Computed values

compound  system  method  remark  result
reaction Al(CH3CH(CH2)CH3)2(dmap)* → Al(CH3CH(CH2)CH3)2* + dmap* on Al/Cu-terminated θ-CuAl2(101)  dmap: 1-dimethylamino-2-propoxide  rev-vdW-DF2  the surface itself rearranges; DFT didn't follow the whole path  Al–N distance in the transition state, breaking bond 4.17 angstrom; modulus of the imaginary harmonic frequency of the transition structure on a rigid slab 40 cm⁻¹; net charge on the adsorbate at the saddle point (Bader partitioning) -0.81 e; zero-point vibrational energy correction to the forward reaction barrier -0.08 eV
reaction Al(N(CH3)2)(Me-amd)* → Al(N(CH3)2)* + Me-amd* on Al-terminated Ni2Al3(10-11)  Me-amd: N,N'-dimethylacetamidinate  rev-vdW-DF2  -  Al–N distance in the transition state, breaking bond 2.36 angstrom; modulus of the imaginary harmonic frequency of the transition structure on a rigid slab 36 cm⁻¹; zero-point vibrational energy correction to the forward reaction barrier 0.02 eV
the reaction Al(N(CH3)2)3* → Al(N(CH3)2)2* + N(CH3)2* on Al/Sc-terminated Al3Sc(111) precovered with 2.0 (MeCp) per nm²  2.03 nm² cell  rev-vdW-DF2  the surface itself rearranges  Al–N distance in the transition state, breaking bond 2.81 angstrom; modulus of the imaginary harmonic frequency of the transition structure on a rigid slab 76 cm⁻¹; net charge on the adsorbate at the saddle point (Bader partitioning) -1.26 e; zero-point vibrational energy correction to the forward reaction barrier -0.04 eV